## tetragonal PbBi2Ta2O9
DFT-PBEsol results
hole mass (harmonic mean over directions): 0.838 m_e
median energy of the optical transitions: 5.874 eV

## tetragonal Pb2TiO4 (I4/mmm, no. 139), pressurized to 3 GPa
DFT-PBEsol results
calculated band gap: 1.21 eV